DFT results

FrBe<sub>2</sub>BO<sub>3</sub>F<sub>2</sub> in R32; PBEsol (remark: without LO-TO splitting); highest zone-center phonon 1283 cm-1
potassium silver zirconium selenide (KAg<sub>3</sub>ZrSe<sub>4</sub>) in P-43m, +0.8% uniaxial deformation along [110]; AM05; volume 29.5 Å³/atom
Sc<sub>4</sub>SeS<sub>5</sub> in Pm; PBEsol (remark: doubtful); mean electronic relative permittivity 8.001; long-wavelength refractive index (mean over directions) 2.829
intermetallic Mo<sub>2</sub>Pd<sub>5</sub>Ir in Amm2, shear strain of +3.38% between the [100] and [001] directions; SevenNet-0 (machine-learned potential); energy relative to the unstrained cell 3.547 meV/atom; shear stress 2.191 GPa
La<sub>3</sub>Y<sub>3</sub>InGa<sub>2</sub>Ge<sub>3</sub> in C2, under biaxial strain of -3% in the (001) plane; r²SCAN; density of states within about 0.4 eV of the Fermi level 0.641 states/eV per atom; energy relative to the unstrained cell 23.23 meV/atom; mean in-plane stress, positive in tension -5.004 GPa
intermetallic SrCaAuGa in R3m; HISS+SOC; density of states within about 0.2 eV of the Fermi level 0.539 states/eV per atom; mean Fermi velocity 5.398 10⁵ m/s
Cs<sub>2</sub>HfCl<sub>4</sub>Br<sub>2</sub> in C2/m; vdW-DF3-opt1 (remark: without LO-TO splitting); highest zone-center phonon 306 cm-1
tin cobalt germanide (SnCo<sub>3</sub>Ge<sub>2</sub>) in P6/mmm; HSE06; density of states within about 0.2 eV of the Fermi level 0.236 states/eV per atom
TlAlNP in Pmc2<sub>1</sub>; r²SCAN; density 6.309 g/cm³; mean distance to the nearest neighbour 2.117 Å; lattice constant a 3.816 Å; lattice constant b 6.446 Å; lattice constant c 5.914 Å; mean distance from the Tl site to its 2 nearest neighbours 2.345 Å
lead titanium niobium oxide (Pb<sub>2</sub>TiNbO<sub>6</sub>) in P4/mmm; r²SCAN+rVV10+SOC; volume 12.7 Å³/atom
AlBN<sub>2</sub> in R3m, +0.8% uniaxial deformation along [0001]; M11; calculated smallest direct gap 10.70 eV
calcium magnesium selenide (CaMg<sub>5</sub>Se<sub>6</sub>) in C2/m, under biaxial strain of -1% in the (100) plane; r²SCAN; lattice constant a 6.831 Å; lattice constant b 11.67 Å; lattice constant c 6.732 Å; density 4.162 g/cm³; mean distance to the nearest neighbour 2.699 Å; shortest distance from Ca to its first shell of neighbours 2.858 Å
Mg2In2O5 in R3m; rev-vdW-DF2; electron effective mass 0.25 m_e
double perovskite barium magnesium tungstate in Fm-3m; r²SCANh; calculated smallest direct gap 4.180 eV
RhIn2 in Cmc21, +3% uniaxial strain along [001], other dimensions held; r²SCAN; density of states within about 0.2 eV of the Fermi level 0.377 states/eV per atom; energy relative to the unstrained cell 7.890 meV/atom; uniaxial stress, positive in tension 3.751 GPa
indium(III) phosphate in I4<sub>1</sub>/amd; HSE06; calculated smallest direct gap 5.171 eV; hole mass (harmonic mean over directions) 2.752 m_e
In<sub>6</sub>PAs<sub>4</sub>Sb in P3m1; TPSSh; calculated band gap 0.31 eV
intermetallic HfPdAgGa in F-43m; PBEsol+SOC; volume 16.4 Å³/atom
LiTiNO in Pmmn; PBEsol; calculated band gap 1.08 eV
Ti2Ru in Cmcm; PET-OMAD-S (machine-learned potential); energy relative to the P4/mmm structure -32.88 meV/atom
intermetallic HfScCu in P4/nmm; r²SCAN; density of states within about 0.2 eV of the Fermi level 1.182 states/eV per atom; Drude plasma energy (mean over directions) 3.673 eV; Drude plasma energy (in the basal plane) 3.995 eV; resistivity times mean free path, ρλ (mean over directions) 12.08 10⁻¹⁶ Ω m²; resistivity times mean free path, ρλ (in the basal plane) 10.36 10⁻¹⁶ Ω m²; resistivity times mean free path, ρλ (along c) 18.09 10⁻¹⁶ Ω m²
Pb<sub>4</sub>SSe<sub>2</sub>Te in P2/m; LDA; formation energy -0.50 eV/atom
hafnium palladium platinum germanide (Hf<sub>4</sub>PdPt<sub>3</sub>Ge<sub>4</sub>) in P-43m; OFR2; hole mass (harmonic mean over directions) 0.352 m_e
Li<sub>2</sub>HgSiS<sub>2</sub>Se<sub>2</sub> in Fmm2; LDA; electron effective mass 0.20 m_e